Calculated properties

SrCaCd2 [Amm2] was studied in r2SCAN, where its average volume per atom equals 32.7 A^3/atom.
SrBi2S4 [R-3m, rhombohedral] was studied in r2SCAN+rVV10+SOC, where its average electron effective mass equals 0.31 m_e.
Sn2Si5Ge [Pm] was studied in r2SCAN, where its ρ equals 3.914 g/cm3, its average nearest-neighbor distance equals 2.430 Å, its a equals 7.044 Å, its lattice parameter b equals 4.068 Å, its lattice parameter c equals 7.071 Å and its conventional-cell β equals 109.4 deg.
Within PET-OMAD-S (machine-learned potential), Na2PdH6 [Fm-3m] is found to have an average volume per atom of 10.6 A^3/atom.
Within PBEsol, MgBeZnTe3 [P3m1, trigonal] is found to have a Θ_D (elastic) of 223.9 K.
YPd2Al3 [P6/mmm] (on the lattice of YCu2Al3) was studied in HSEsol, where its density of states N(E) averaged over approximately E_F ± 0.2 eV equals 0.348 states/eV per atom.
Sc3AlN [Pm-3m, cubic] was studied in r2SCAN, where its compression modulus equals 116 GPa.
rock-salt ZrN [Fm-3m] (+3% biaxial strain in the (111) plane) was studied in r2SCAN+D3(BJ), where its bulk resistivity × MFP, basal plane equals 7.106 10⁻¹⁶ Ω m², its ρλ figure of merit for c-axis transport equals 6.972 10⁻¹⁶ Ω m², its strain energy equals 28.80 meV per atom and its average of the two in-plane principal stresses (tension taken as positive) equals 12.94 GPa.
PbSi5C4Ge2 [P3m1, trigonal] was studied in r2SCAN, where its lowest optical phonon frequency at Γ (imaginary shown as negative) equals 47.19 1/cm.
antiperovskite Sr3SnO [Pm-3m, cubic] was studied in LDA (remark: without LO-TO splitting), where its ω_max(Γ) equals 266 1/cm.
PdCuIn2 [Fm-3m, cubic] was studied in HSE06, where its theoretical band-gap energy equals 0.00 eV.
Within HSE06, HfRhPdAg [Pmmm, orthorhombic] is found to have a Θ_D (elastic) of 328.2 K.
Ge3PbC4 [Pm, monoclinic] was studied in PBEsol, where its ρ equals 6.684 g/cm3, its average nearest-neighbor distance equals 1.858 Å, its a equals 4.785 Å, its lattice parameter b equals 2.855 Å, its lattice parameter c equals 8.703 Å and its conventional-cell β equals 98.64 deg.
GeSi5C6 [Pmm2, orthorhombic] (at the lattice parameters of SnSi5C6) was studied in r2SCAN, where its average nearest-neighbor distance equals 1.923 Å and its ⟨d_NN⟩ (Ge site, 4-fold coordination) equals 1.996 Å.
Within r2SCAN, omega-Ti (+0.75% axial strain in the [0001] direction) is found to have a density of states N(E) averaged over approximately E_F ± 0.2 eV of 0.845 states/eV per atom, a Fermi-surface average of v_F of 2.287 10⁵ m/s, a strain energy of 0.794 meV per atom and an applied uniaxial stress (σ > 0 for tension) of 1.853 GPa.
InGa3Sb2As2 [R3m, rhombohedral] was studied in optB86b-vdW (remark: doubtful: it includes the strain energy of another functional's geometry), where its ΔH_f equals -0.16 eV/atom.